First-principles data

Calculations on Sr6In5Al (Cmmm) with DFT (r2SCAN) yield a 11 component of the elastic stiffness tensor in Voigt notation of 66.9 GPa, a 12 component of the elastic stiffness tensor in Voigt notation of 1.6 GPa, a 13 component of the elastic stiffness tensor in Voigt notation of 24.4 GPa, a 22 component of the elastic stiffness tensor in Voigt notation of 67.3 GPa, a 23 component of the elastic stiffness tensor in Voigt notation of 24.4 GPa and a 33 component of the elastic stiffness tensor in Voigt notation of 45.0 GPa. With r2SCAN+U, we obtain for trigonal Tl<sub>3</sub>Mn<sub>2</sub>VF<sub>9</sub> (P-3m1) a vanadium site moment of 2.28 μB. Calculations on tetragonal Sr<sub>2</sub>Pt<sub>4</sub>Ga<sub>3</sub>Si (P-4m2) with DFT (r2SCAN) (remark: elastically unstable) yield a 11 component of the elastic stiffness tensor in Voigt notation of 147 GPa, a 12 component of the elastic stiffness tensor in Voigt notation of 65.6 GPa, a 13 component of the elastic stiffness tensor in Voigt notation of 105 GPa, a 33 component of the elastic stiffness tensor in Voigt notation of 143 GPa, a 44 component of the elastic stiffness tensor in Voigt notation of 39.5 GPa and a 66 component of the elastic stiffness tensor in Voigt notation of -13.2 GPa. Calculations on cubic AgBi<sub>5</sub>Te<sub>8</sub> (F-43m) with hybrid DFT (HSE06) yield a computed band gap of 1.1 eV. Calculations on monoclinic La<sub>2</sub>Zn<sub>2</sub>Ga (C2/m) with DFT (r2SCAN) yield a mean atomic volume of 24 Å³ per atom. With r2SCAN + SOC, we obtain for PbSbO2At (Cmcm) a valence-band spin-splitting energy of 0.00 meV, a valence-band spin-splitting strength α<sub>v</sub> of 0.00 eV Å, a CB spin splitting of 0.00 meV and a conduction-band spin-splitting coefficient α of 0.00 eV Å. With r2SCAN+U, we obtain for triclinic Ti<sub>4</sub>O<sub>7</sub> (P1) a 11 component of the elastic stiffness tensor in Voigt notation of 289 GPa, a 12 component of the elastic stiffness tensor in Voigt notation of 126 GPa, a 13 component of the elastic stiffness tensor in Voigt notation of 144 GPa, a 22 component of the elastic stiffness tensor in Voigt notation of 302 GPa, a 23 component of the elastic stiffness tensor in Voigt notation of 128 GPa and a 33 component of the elastic stiffness tensor in Voigt notation of 301 GPa. With DFT (r2SCAN), we obtain for orthorhombic LaMnB<sub>4</sub> (Pbam) an EFG V<sub>zz</sub> (La) of -2.74 ×10²¹ V/m², a (V<sub>xx</sub> − V<sub>yy</sub>)/V<sub>zz</sub> at the La site of 0.64, a magnitude of the La quadrupole coupling constant of 13.7 MHz, a highest nuclear quadrupole resonance frequency of lanthanum of 2.80 MHz, an EFG V<sub>zz</sub> (Mn) of -4.24 ×10²¹ V/m² and a (V<sub>xx</sub> − V<sub>yy</sub>)/V<sub>zz</sub> at the Mn site of 0.46. With r2SCAN+rVV10, we obtain for monoclinic Ba<sub>2</sub>LaAg<sub>5</sub>Se<sub>6</sub> (C2/m) a conduction-band effective mass of 0.75 m_0. With DFT (r2SCAN), we obtain for trigonal AgAsF<sub>6</sub> (P-31c) an EFG V<sub>zz</sub> (F) of 19.8 ×10²¹ V/m² and a (V<sub>xx</sub> − V<sub>yy</sub>)/V<sub>zz</sub> at the F site of 0.10. With r2SCAN+rVV10, we obtain for triclinic C<sub>11</sub>H<sub>11</sub>NO<sub>3</sub>S (P-1) an energy above the convex hull of 155 meV atom⁻¹, a cohesion energy of 4.99 eV/atom and a mass per unit volume of 1.59 g/cm^3. With DFT (r2SCAN), we obtain for cubic GdYbCd<sub>2</sub> (Fm-3m) a λ<sub>dip</sub> (reflectance) of 400 nm and a reflectance at the dip of 43 %.